Computed values

We ran PBEsol (partly with r2SCAN force constants) + T-matrix and Boltzmann transport on the C$_\text{Zr}$ defect in m-zirconia (q = 0, C displaced into an interstitial–vacancy-like geometry, n$_{def}$ = 1 × 10²⁰ cm⁻³) (remark: the same calculation in r2SCAN missed its lab check; the host's anharmonic force constants fit less well than usual) and found that its mean phonon-defect scattering rate from the force-constant change alone (1.5 THz) is 10 ns⁻¹, its mean phonon-defect scattering rate from the force-constant change alone (2 THz) is 40 ns⁻¹, its mean phonon-defect scattering rate from the force-constant change alone (3 THz) is 170 ns⁻¹, its mean phonon-defect scattering rate from the force-constant change alone (4 THz) is 180 ns⁻¹, its mean phonon-defect scattering rate from the force-constant change alone (6 THz) is 200 ns⁻¹ and its mean phonon-defect scattering rate from the force-constant change alone (8 THz) is 220 ns⁻¹. When the P$_\text{Al}$ defect in w-aluminum nitride (1×10²⁰ cm⁻³ of defects in the +2 charge state, neglecting phonon-carrier scattering) is calculated with r2SCAN + T-matrix and Boltzmann transport (remark: this method missed its lab check on dopants that give free carriers; the defect's scattering is probably a little low), the mean phonon-defect scattering rate from the force-constant change alone (2 THz) is 0.041 ns⁻¹, the mean phonon-defect scattering rate from the force-constant change alone (3 THz) is 0.29 ns⁻¹, the mean phonon-defect scattering rate from the force-constant change alone (4 THz) is 1.2 ns⁻¹, the mean phonon-defect scattering rate from the force-constant change alone (6 THz) is 10 ns⁻¹, the mean phonon-defect scattering rate from the force-constant change alone (8 THz) is 55 ns⁻¹ and the mean phonon-defect scattering rate from the force-constant change alone (12 THz) is 69 ns⁻¹. We ran HSE06 (partly with r2SCAN force constants) + T-matrix and Boltzmann transport on the Ni$_\text{Zn}$ defect in wurtzite zinc oxide (defect charge +1, spin moment 3 μ$_{B}$, concentration 1·10²⁰ cm⁻³, neglecting scattering by free electrons and holes) (remark: the same calculation in r2SCAN missed its lab check on dopants that give free carriers; the defect's scattering is probably a little low; leaves out scattering by the defect's spin or reorientation; the longest shear waves are probably too slow) and found that its mean phonon-defect scattering rate from the force-constant change alone (0.5 THz) is 0.0043 ns⁻¹ and its mean phonon-defect scattering rate from the force-constant change alone (1 THz) is 0.072 ns⁻¹. When interstitial Cl in 3C-SiC in F-43m (charge +1, no free-carrier scattering, 1e20 defects/cm³) is calculated with PBEsol (partly with r2SCAN force constants) + T-matrix and Boltzmann transport (remark: the same calculation in r2SCAN missed its lab check on dopants that give free carriers; the defect's scattering is probably a little low; from a small supercell, whose images affect the defect strongly), the mean phonon-defect scattering rate from the force-constant change alone (2 THz) is 0.093 ns⁻¹, the mean phonon-defect scattering rate from the force-constant change alone (3 THz) is 0.58 ns⁻¹, the mean phonon-defect scattering rate from the force-constant change alone (4 THz) is 2.5 ns⁻¹, the mean phonon-defect scattering rate from the force-constant change alone (6 THz) is 30 ns⁻¹, the mean phonon-defect scattering rate from the force-constant change alone (8 THz) is 110 ns⁻¹ and the mean phonon-defect scattering rate from the force-constant change alone (12 THz) is 81 ns⁻¹. We ran PBEsol (partly with r2SCAN force constants) + T-matrix and Boltzmann transport on the Pt$_\text{Mg}$ defect in cubic MgO (magnesium oxide) in Fm$\bar{3}$m (charge state 0, 2 unpaired spins, defect concentration 1e20 cm⁻³) (remark: the same calculation in r2SCAN missed its lab check; leaves out scattering by the defect's spin or reorientation) and found that its mean phonon-defect scattering rate from the force-constant change alone (2 THz) is 0.23 ns⁻¹, its mean phonon-defect scattering rate from the force-constant change alone (3 THz) is 1.2 ns⁻¹, its mean phonon-defect scattering rate from the force-constant change alone (4 THz) is 4.1 ns⁻¹, its mean phonon-defect scattering rate from the force-constant change alone (6 THz) is 21 ns⁻¹, its mean phonon-defect scattering rate from the force-constant change alone (8 THz) is 70 ns⁻¹ and its mean phonon-defect scattering rate from the force-constant change alone (12 THz) is 120 ns⁻¹. When H on C's site in C in Fd-3m (charge -1, 2 unpaired electrons, H relaxed off the site, no free-carrier scattering, 1e20 defects/cm³) is calculated with r2SCAN + T-matrix and Boltzmann transport (remark: this method missed its lab check on dopants that give free carriers; leaves out scattering by the defect's spin or reorientation), the mean phonon-defect scattering rate from the force-constant change alone (4 THz) is 0.37 ns⁻¹, the mean phonon-defect scattering rate from the force-constant change alone (6 THz) is 2.4 ns⁻¹, the mean phonon-defect scattering rate from the force-constant change alone (8 THz) is 18 ns⁻¹, the mean phonon-defect scattering rate from the force-constant change alone (12 THz) is 72 ns⁻¹, the mean phonon-defect scattering rate from the force-constant change alone (16 THz) is 170 ns⁻¹ and the mean phonon-defect scattering rate from the force-constant change alone (24 THz) is 100 ns⁻¹. We ran HSE06 (partly with r2SCAN force constants) + T-matrix and Boltzmann transport on the Mo$_\text{Ga}$ defect in zinc-blende gallium arsenide (1×10²⁰ cm⁻³ of defects in the -1 charge state, neglecting phonon-carrier scattering) (remark: the same calculation in r2SCAN missed its lab check on dopants that give free carriers; the defect's scattering is probably a little low; the change in the bonds probably reaches beyond the atoms calculated; from a small supercell, whose images affect the defect strongly) and found that its mean phonon-defect scattering rate from the force-constant change alone (0.5 THz) is 0.011 ns⁻¹, its mean phonon-defect scattering rate from the force-constant change alone (1 THz) is 0.17 ns⁻¹, its mean phonon-defect scattering rate from the force-constant change alone (1.5 THz) is 1.1 ns⁻¹, its mean phonon-defect scattering rate from the force-constant change alone (2 THz) is 11 ns⁻¹, its mean phonon-defect scattering rate from the force-constant change alone (3 THz) is 14 ns⁻¹ and its mean phonon-defect scattering rate from the force-constant change alone (4 THz) is 3.3 ns⁻¹. When the Mg$_\text{In}$ defect in zinc-blende indium phosphide (1×10²⁰ cm⁻³ of defects in the -1 charge state, neglecting phonon-carrier scattering) is calculated with HSE06 (partly with r2SCAN force constants) + T-matrix and Boltzmann transport (remark: the same calculation in r2SCAN missed its lab check on dopants that give free carriers; the defect's scattering is probably a little low; the change in the bonds probably reaches beyond the atoms calculated), the mean phonon-defect scattering rate from the force-constant change alone (0.5 THz) is 0.013 ns⁻¹, the mean phonon-defect scattering rate from the force-constant change alone (1 THz) is 0.28 ns⁻¹, the mean phonon-defect scattering rate from the force-constant change alone (1.5 THz) is 2.9 ns⁻¹, the mean phonon-defect scattering rate from the force-constant change alone (2 THz) is 13 ns⁻¹ and the mean phonon-defect scattering rate from the force-constant change alone (3 THz) is 18 ns⁻¹. When the Zr$_\text{In}$ defect in bixbyite indium oxide (C2 site of the In sublattice, net charge +1, 1x10^20 defects per cm^3, ignoring scattering by free electrons and holes) is calculated with PBEsol (partly with r2SCAN force constants) + T-matrix and Boltzmann transport (remark: the same calculation in r2SCAN missed its lab check on dopants that give free carriers; the defect's scattering is probably a little low), the mean phonon-defect scattering rate from the force-constant change alone (0.5 THz) is 0.0036 ns⁻¹, the mean phonon-defect scattering rate from the force-constant change alone (1 THz) is 0.064 ns⁻¹, the mean phonon-defect scattering rate from the force-constant change alone (1.5 THz) is 0.36 ns⁻¹, the mean phonon-defect scattering rate from the force-constant change alone (2 THz) is 1.4 ns⁻¹, the mean phonon-defect scattering rate from the force-constant change alone (3 THz) is 11 ns⁻¹ and the mean phonon-defect scattering rate from the force-constant change alone (4 THz) is 15 ns⁻¹. We ran PBEsol (partly with r2SCAN force constants) + T-matrix and Boltzmann transport on the Fe$_\text{Hf}$ defect in m-hafnium oxide (defect charge -1, spin moment 5 μ$_{B}$, concentration 1·10²⁰ cm⁻³, neglecting scattering by free electrons and holes) (remark: the same calculation in r2SCAN missed its lab check on dopants that give free carriers; the defect's scattering is probably a little low; leaves out scattering by the defect's spin or reorientation; the host's anharmonic force constants fit less well than usual) and found that its mean phonon-defect scattering rate from the force-constant change alone (1.5 THz) is 4.4 ns⁻¹, its mean phonon-defect scattering rate from the force-constant change alone (2 THz) is 39 ns⁻¹, its mean phonon-defect scattering rate from the force-constant change alone (3 THz) is 72 ns⁻¹, its mean phonon-defect scattering rate from the force-constant change alone (4 THz) is 47 ns⁻¹, its mean phonon-defect scattering rate from the force-constant change alone (6 THz) is 58 ns⁻¹ and its mean phonon-defect scattering rate from the force-constant change alone (8 THz) is 69 ns⁻¹. We ran HSE06 (partly with r2SCAN force constants) + T-matrix and Boltzmann transport on the F$_\text{i}$ defect in monoclinic gallium oxide (1×10²⁰ cm⁻³ of defects in the -1 charge state, neglecting phonon-carrier scattering) (remark: the same calculation in r2SCAN missed its lab check on dopants that give free carriers; the defect's scattering is probably a little low) and found that its mean phonon-defect scattering rate from the force-constant change alone (1.5 THz) is 1.4 ns⁻¹, its mean phonon-defect scattering rate from the force-constant change alone (2 THz) is 7.8 ns⁻¹, its mean phonon-defect scattering rate from the force-constant change alone (3 THz) is 30 ns⁻¹, its mean phonon-defect scattering rate from the force-constant change alone (4 THz) is 88 ns⁻¹ and its mean phonon-defect scattering rate from the force-constant change alone (6 THz) is 77 ns⁻¹. When the H$_\text{i}$ defect in beta-silicon nitride in P6$_{3}$/m (1×10²⁰ cm⁻³ of defects in the -1 charge state, neglecting phonon-carrier scattering) is calculated with HSE06 (partly with r2SCAN force constants) + T-matrix and Boltzmann transport (remark: the same calculation in r2SCAN missed its lab check on dopants that give free carriers; the defect's scattering is probably a little low; this method makes the pure crystal's conductivity far too high), the mean phonon-defect scattering rate from the force-constant change alone (2 THz) is 0.30 ns⁻¹, the mean phonon-defect scattering rate from the force-constant change alone (3 THz) is 2.9 ns⁻¹, the mean phonon-defect scattering rate from the force-constant change alone (4 THz) is 4.6 ns⁻¹, the mean phonon-defect scattering rate from the force-constant change alone (6 THz) is 34 ns⁻¹, the mean phonon-defect scattering rate from the force-constant change alone (8 THz) is 65 ns⁻¹ and the mean phonon-defect scattering rate from the force-constant change alone (12 THz) is 79 ns⁻¹. When the O$_\text{Si}$ defect in c-silicon (q = 0, O displaced into an interstitial–vacancy-like geometry, n$_{def}$ = 1 × 10²⁰ cm⁻³) is calculated with PBEsol (partly with r2SCAN force constants) + T-matrix and Boltzmann transport (remark: the same calculation in r2SCAN missed its lab check; from a small supercell, whose images affect the defect strongly), the mean phonon-defect scattering rate from the force-constant change alone (1 THz) is 1.6 ns⁻¹, the mean phonon-defect scattering rate from the force-constant change alone (1.5 THz) is 35 ns⁻¹, the mean phonon-defect scattering rate from the force-constant change alone (2 THz) is 210 ns⁻¹, the mean phonon-defect scattering rate from the force-constant change alone (3 THz) is 130 ns⁻¹, the mean phonon-defect scattering rate from the force-constant change alone (4 THz) is 120 ns⁻¹ and the mean phonon-defect scattering rate from the force-constant change alone (6 THz) is 120 ns⁻¹. We ran r2SCAN + T-matrix and Boltzmann transport on Sn on As's site in cubic BAs in F-43m (charge -1, no free-carrier scattering, 1e20 defects/cm³) (remark: this method missed its lab check on dopants that give free carriers) and found that its mean phonon-defect scattering rate from the force-constant change alone (1.5 THz) is 0.017 ns⁻¹, its mean phonon-defect scattering rate from the force-constant change alone (2 THz) is 0.055 ns⁻¹, its mean phonon-defect scattering rate from the force-constant change alone (3 THz) is 0.44 ns⁻¹, its mean phonon-defect scattering rate from the force-constant change alone (4 THz) is 5.0 ns⁻¹, its mean phonon-defect scattering rate from the force-constant change alone (6 THz) is 18 ns⁻¹ and its mean phonon-defect scattering rate from the force-constant change alone (8 THz) is 8.4 ns⁻¹. We ran PBEsol (partly with r2SCAN force constants) + T-matrix and Boltzmann transport on H on P's site in zinc-blende BP in F-43m (neutral, H relaxed off the site, 1e20 defects/cm³) (remark: the same calculation in r2SCAN missed its lab check; from a small supercell, whose images affect the defect strongly) and found that its mean phonon-defect scattering rate from the force-constant change alone (1.5 THz) is 0.29 ns⁻¹, its mean phonon-defect scattering rate from the force-constant change alone (2 THz) is 1.1 ns⁻¹, its mean phonon-defect scattering rate from the force-constant change alone (3 THz) is 52 ns⁻¹, its mean phonon-defect scattering rate from the force-constant change alone (4 THz) is 46 ns⁻¹, its mean phonon-defect scattering rate from the force-constant change alone (6 THz) is 170 ns⁻¹ and its mean phonon-defect scattering rate from the force-constant change alone (8 THz) is 140 ns⁻¹. When the Au$_\text{Ge}$ defect in diamond-cubic germanium (1×10²⁰ cm⁻³ of defects in the -1 charge state, neglecting phonon-carrier scattering) is calculated with r2SCAN + T-matrix and Boltzmann transport (remark: this method missed its lab check on dopants that give free carriers; rough, as its electronic state depends on the k-points; sensitive to a small gap between the defect's levels), the mean phonon-defect scattering rate from the force-constant change alone (0.5 THz) is 0.58 ns⁻¹, the mean phonon-defect scattering rate from the force-constant change alone (1 THz) is 25 ns⁻¹, the mean phonon-defect scattering rate from the force-constant change alone (1.5 THz) is 180 ns⁻¹, the mean phonon-defect scattering rate from the force-constant change alone (2 THz) is 120 ns⁻¹, the mean phonon-defect scattering rate from the force-constant change alone (3 THz) is 70 ns⁻¹ and the mean phonon-defect scattering rate from the force-constant change alone (4 THz) is 17 ns⁻¹. We ran r2SCAN + T-matrix and Boltzmann transport on the Zr$_\text{Ga}$ defect in rhombohedral ZnInGaO$_{4}$ (indium gallium zinc oxide) in R3m (ordered model, q = +1, n$_{def}$ = 1×10²⁰ cm⁻³, without phonon-carrier scattering) (remark: this method missed its lab check on dopants that give free carriers; the defect's scattering is probably a little low; the real, disordered material conducts heat much less well) and found that its mean phonon-defect scattering rate from the force-constant change alone (0.5 THz) is 0.0042 ns⁻¹, its mean phonon-defect scattering rate from the force-constant change alone (1 THz) is 0.070 ns⁻¹, its mean phonon-defect scattering rate from the force-constant change alone (1.5 THz) is 0.38 ns⁻¹, its mean phonon-defect scattering rate from the force-constant change alone (2 THz) is 1.4 ns⁻¹, its mean phonon-defect scattering rate from the force-constant change alone (3 THz) is 38 ns⁻¹ and its mean phonon-defect scattering rate from the force-constant change alone (4 THz) is 25 ns⁻¹. We ran HSE06 (partly with r2SCAN force constants) + T-matrix and Boltzmann transport on the Te$_\text{Sb}$ defect in zinc-blende gallium antimonide in F$\bar{4}$3m (1×10²⁰ cm⁻³ of defects in the +1 charge state, neglecting phonon-carrier scattering) (remark: the same calculation in r2SCAN missed its lab check on dopants that give free carriers; the defect's scattering is probably a little low) and found that its mean phonon-defect scattering rate from the force-constant change alone (0.5 THz) is 0.0054 ns⁻¹, its mean phonon-defect scattering rate from the force-constant change alone (1 THz) is 0.15 ns⁻¹, its mean phonon-defect scattering rate from the force-constant change alone (1.5 THz) is 3.0 ns⁻¹, its mean phonon-defect scattering rate from the force-constant change alone (2 THz) is 8.1 ns⁻¹ and its mean phonon-defect scattering rate from the force-constant change alone (3 THz) is 2.4 ns⁻¹. When B on Ga's site in zinc-blende GaP in F-43m (neutral, 1e20 defects/cm³) is calculated with HSE06 (partly with r2SCAN force constants) + T-matrix and Boltzmann transport (remark: the same calculation in r2SCAN missed its lab check), the mean phonon-defect scattering rate from the force-constant change alone (0.5 THz) is 0.0039 ns⁻¹, the mean phonon-defect scattering rate from the force-constant change alone (1 THz) is 0.067 ns⁻¹, the mean phonon-defect scattering rate from the force-constant change alone (1.5 THz) is 0.43 ns⁻¹, the mean phonon-defect scattering rate from the force-constant change alone (2 THz) is 2.1 ns⁻¹ and the mean phonon-defect scattering rate from the force-constant change alone (3 THz) is 26 ns⁻¹. When the B$_\text{Sn}$ defect in cassiterite (tin dioxide) (defect charge -1, off-center B resembling an interstitial next to a vacancy, scattering by free carriers excluded, 1e20 defects per cm³) is calculated with HSE06 (partly with r2SCAN force constants) + T-matrix and Boltzmann transport (remark: the same calculation in r2SCAN missed its lab check on dopants that give free carriers; the defect's scattering is probably a little low), the mean phonon-defect scattering rate from the force-constant change alone (1.5 THz) is 4.4 ns⁻¹, the mean phonon-defect scattering rate from the force-constant change alone (2 THz) is 18 ns⁻¹, the mean phonon-defect scattering rate from the force-constant change alone (3 THz) is 130 ns⁻¹, the mean phonon-defect scattering rate from the force-constant change alone (4 THz) is 120 ns⁻¹, the mean phonon-defect scattering rate from the force-constant change alone (6 THz) is 180 ns⁻¹ and the mean phonon-defect scattering rate from the force-constant change alone (8 THz) is 120 ns⁻¹. When Cl on N's site in BN in F-43m (charge +2, no free-carrier scattering, 1e20 defects/cm³) is calculated with PBEsol (partly with r2SCAN force constants) + T-matrix and Boltzmann transport (remark: the same calculation in r2SCAN missed its lab check on dopants that give free carriers; the defect's scattering is probably a little low; from a small supercell, whose images affect the defect strongly), the mean phonon-defect scattering rate from the force-constant change alone (3 THz) is 0.040 ns⁻¹, the mean phonon-defect scattering rate from the force-constant change alone (4 THz) is 0.13 ns⁻¹, the mean phonon-defect scattering rate from the force-constant change alone (6 THz) is 0.76 ns⁻¹, the mean phonon-defect scattering rate from the force-constant change alone (8 THz) is 2.7 ns⁻¹, the mean phonon-defect scattering rate from the force-constant change alone (12 THz) is 21 ns⁻¹ and the mean phonon-defect scattering rate from the force-constant change alone (16 THz) is 74 ns⁻¹. When the Hf$_\text{Ge}$ defect in zinc-blende GeSi (ordered approximant, 1e20 defects/cc, charge state 0, Hf in its relaxed off-site position) is calculated with PBEsol (partly with r2SCAN force constants) + T-matrix and Boltzmann transport (remark: the same calculation in r2SCAN missed its lab check; from a small supercell, whose images affect the defect strongly; the real, disordered material conducts heat much less well), the mean phonon-defect scattering rate from the force-constant change alone (0.5 THz) is 0.064 ns⁻¹, the mean phonon-defect scattering rate from the force-constant change alone (1 THz) is 1.2 ns⁻¹, the mean phonon-defect scattering rate from the force-constant change alone (1.5 THz) is 8.7 ns⁻¹, the mean phonon-defect scattering rate from the force-constant change alone (2 THz) is 110 ns⁻¹, the mean phonon-defect scattering rate from the force-constant change alone (3 THz) is 81 ns⁻¹ and the mean phonon-defect scattering rate from the force-constant change alone (4 THz) is 66 ns⁻¹. We ran PBEsol (partly with r2SCAN force constants) + T-matrix and Boltzmann transport on the C$_\text{Al}$ defect in α-alumina (charge state +1, off-center C, free-carrier scattering neglected, defect concentration 1×10²⁰ cm⁻³) (remark: the same calculation in r2SCAN missed its lab check on dopants that give free carriers; the defect's scattering is probably a little low) and found that its mean phonon-defect scattering rate from the force-constant change alone (2 THz) is 1.7 ns⁻¹, its mean phonon-defect scattering rate from the force-constant change alone (3 THz) is 8.8 ns⁻¹, its mean phonon-defect scattering rate from the force-constant change alone (4 THz) is 31 ns⁻¹, its mean phonon-defect scattering rate from the force-constant change alone (6 THz) is 220 ns⁻¹, its mean phonon-defect scattering rate from the force-constant change alone (8 THz) is 190 ns⁻¹ and its mean phonon-defect scattering rate from the force-constant change alone (12 THz) is 220 ns⁻¹. We ran PBEsol (partly with r2SCAN force constants) + T-matrix and Boltzmann transport on Sb on In's site in zinc-blende InAs in F-43m (charge +2, no free-carrier scattering, 1e20 defects/cm³) (remark: the same calculation in r2SCAN missed its lab check on dopants that give free carriers; the defect's scattering is probably a little low; the host's gap nearly or wholly closes in this functional) and found that its mean phonon-defect scattering rate from the force-constant change alone (0.5 THz) is 0.014 ns⁻¹, its mean phonon-defect scattering rate from the force-constant change alone (1 THz) is 1.2 ns⁻¹, its mean phonon-defect scattering rate from the force-constant change alone (1.5 THz) is 50 ns⁻¹ and its mean phonon-defect scattering rate from the force-constant change alone (2 THz) is 40 ns⁻¹. We ran r2SCAN + T-matrix and Boltzmann transport on Ti on Al's site in zinc-blende AlP in F-43m (charge +1, no free-carrier scattering, 1e20 defects/cm³) (remark: this method missed its lab check on dopants that give free carriers; the defect's scattering is probably a little low) and found that its mean phonon-defect scattering rate from the force-constant change alone (1 THz) is 0.14 ns⁻¹, its mean phonon-defect scattering rate from the force-constant change alone (1.5 THz) is 0.76 ns⁻¹, its mean phonon-defect scattering rate from the force-constant change alone (2 THz) is 2.7 ns⁻¹, its mean phonon-defect scattering rate from the force-constant change alone (3 THz) is 18 ns⁻¹, its mean phonon-defect scattering rate from the force-constant change alone (4 THz) is 55 ns⁻¹ and its mean phonon-defect scattering rate from the force-constant change alone (6 THz) is 49 ns⁻¹. We ran HSE06 (partly with r2SCAN force constants) + T-matrix and Boltzmann transport on the Li$_\text{Ga}$ defect in wurtzite gallium nitride (1×10²⁰ cm⁻³ of defects in the -2 charge state, neglecting phonon-carrier scattering) (remark: the same calculation in r2SCAN missed its lab check on dopants that give free carriers; the defect's scattering is probably a little low) and found that its mean phonon-defect scattering rate from the force-constant change alone (1 THz) is 0.054 ns⁻¹, its mean phonon-defect scattering rate from the force-constant change alone (1.5 THz) is 0.28 ns⁻¹, its mean phonon-defect scattering rate from the force-constant change alone (2 THz) is 0.96 ns⁻¹, its mean phonon-defect scattering rate from the force-constant change alone (3 THz) is 9.0 ns⁻¹, its mean phonon-defect scattering rate from the force-constant change alone (4 THz) is 99 ns⁻¹ and its mean phonon-defect scattering rate from the force-constant change alone (6 THz) is 68 ns⁻¹.